Simulation summary

| Compound | Symmetry | Case | Method | Result |
|---|---|---|---|---|
| Fr4CuBr3 | Cmmm | - | r2SCAN | theoretical bandgap energy 2.39 eV |
| monoclinic ordered Hf0.25Zr0.75Si2 | Cm, No. 8 | Imm2 atomic arrangement | r2SCAN+D3(BJ)-ATM | mean density of states in a window of roughly ±0.4 eV centred on E_F 0.252 states/eV per atom |